Simulation summary

[r²SCAN + Landauer transport] complex stacking fault on (1 1 1) with displacement vector 1/6[1 1 -2] in L12 Al3Lu (remark: this method missed its lab check on pure metals' clean boundaries): specific resistance = 1.06 fΩ m², mean electron reflection probability = 36.6 %, Landauer conductance per area = 0.3445 ×10¹⁵ S/m²
[LAK + Landauer transport] Σ3 (551̄)/(117)[11̄0] ATGB in CsCl-type NiAl (remark: the same calculation in r2SCAN missed its lab check on pure metals' clean boundaries; a lower structure may exist): specific resistance = 0.744 fΩ m², mean electron reflection probability (incident from the (55-1) grain) = 44.5 %, mean electron reflection probability (incident from the (117) grain) = 41.3 %, Landauer conductance per area = 0.5767 ×10¹⁵ S/m²
[PBEsol + Landauer transport] Σ31 (7-32)[11-2] symmetric tilt grain boundary in CsCl-type RuAl (remark: the same calculation in r2SCAN missed its lab check on pure metals' clean boundaries): specific resistance = 0.774 fΩ m², mean electron reflection probability = 51.0 %, Landauer conductance per area = 0.6589 ×10¹⁵ S/m²
[r²SCAN + Landauer transport] Σ11 (441)/(-2-25)[1-10] asymmetric tilt grain boundary in bcc Mo (remark: this method missed its lab check; may not be converged): specific resistance = 1.03 fΩ m², mean electron reflection probability (incident from the (441) grain) = 54.4 %, mean electron reflection probability (incident from the (-2-25) grain) = 55.8 %, Landauer conductance per area = 0.5365 ×10¹⁵ S/m²
[LAK + Landauer transport] D022 Al3Ti(112) / 4 atomic planes of hcp Ru(0001) / D022 Al3Ti(112) junction, written from the bottom layer up, lattice-matched with 3:13:3 surface cells, strains up to 2.6%, close-packed rows misoriented by 19° at the lower interface and 19° at the upper, upper lead a twin of the lower (remark: the same calculation in r2SCAN missed its lab check on sharp joins of pure metals; an idealized interface): specific resistance = 2.76 fΩ m², mean electron reflection probability = 58.8 %, Landauer conductance per area = 0.2129 ×10¹⁵ S/m²
[PBEsol with spin–orbit coupling + Landauer transport] bcc W(110)/Si/bcc W(110) junction with 3.5 Si atoms per nm², stacking from bottom to top, close-packed rows parallel (remark: the same calculation in r2SCAN missed its lab check on sharp joins of pure metals; an idealized interface): specific resistance = 1.07 fΩ m², mean electron reflection probability = 44.4 %, Landauer conductance per area = 0.4153 ×10¹⁵ S/m²
[LAK + Landauer transport] asymmetric 43.2° grain boundary (5 -8 4)/(-10 -2 1) (Σ35) in L12 Zr3Al (remark: the same calculation in r2SCAN missed its lab check on pure metals' clean boundaries): specific resistance = 3.03 fΩ m², mean electron reflection probability (incident from the (5 -8 4) grain) = 60.7 %, mean electron reflection probability (incident from the (-10 -2 1) grain) = 61.7 %, Landauer conductance per area = 0.2021 ×10¹⁵ S/m²
[LAK + Landauer transport] the asymmetric 53° grain boundary (-3 -15 1)/(-1 -15 3) in C49 ZrSi2 (remark: the same calculation in r2SCAN missed its lab check on pure metals' clean boundaries; a lower structure may exist): specific resistance = 5.52 fΩ m², mean electron reflection probability (incident from the (-3 -15 1) grain) = 60.0 %, mean electron reflection probability (incident from the (-1 -15 3) grain) = 61.8 %, Landauer conductance per area = 0.1105 ×10¹⁵ S/m²